At the HSE06-D3(BJ)//r²SCAN+rVV10 level, MoF6 adsorbed on a full inhibitor layer of (dimethylamino)trimethylsilane (bound by SiMe3(NMe2) + H* → SiC3H9* + C2H7N; 2.8 per nm²), less one molecule per cell, on OH-terminated amorphous SiO2 (4.1 OH nm⁻²) (slab cell with a surface area of 1.45 nm²) (remark: not checked against measurements; one patch of a glass that a learned potential made; the slab has a lower form) shows a molecular adsorption energy (negative if bound) of -0.45 eV.